DFT results

CuInSSe (I212121, No. 24); DFT (LDA); first-shell Se bond distance (max.) 2.574 Å
In8Te3Se3S2 (Pm, No. 6), +2% biaxial strain in the (001) plane; r2SCAN+D3(BJ); first-shell Se bond distance (max.) 2.711 Å; out-of-plane strain normal to (001) -1.629 %
Sn2S3Se (Cm, No. 8), at 1.5 GPa; r2SCAN+D3(BJ); first-shell Se bond distance (max.) 2.677 Å; volumetric strain -4.541 %
Cd3Zn3S5Se (Pmm2), at 4 GPa; DFT (PBEsol); first-shell Se bond distance (max.) 2.648 Å; volumetric strain -4.083 %
Bi2Se3 (bismuth selenide) (Pnma, No. 62), -2.4% biaxial strain in the (010) plane; PBE+D3(BJ); first-shell Se bond distance (max.) 3.092 Å; out-of-plane strain normal to (010) 1.916 %
PbGe3Se4 (Cm, No. 8), +2% biaxial strain in the (010) plane; DFT (PBEsol); first-shell Se bond distance (max.) 3.261 Å; out-of-plane strain normal to (010) -1.230 %
Al8Te2Se5S (Pm), +1.5% uniaxial strain along [100]; PBE+D3(BJ); first-shell Se bond distance (max.) 2.508 Å; mean transverse normal strain -0.344 %
HfSn3S3Se5 (Pm, No. 6), -2.25% biaxial strain in the (001) plane; PBE+D3(BJ); first-shell Se bond distance (max.) 2.722 Å; out-of-plane strain normal to (001) 1.942 %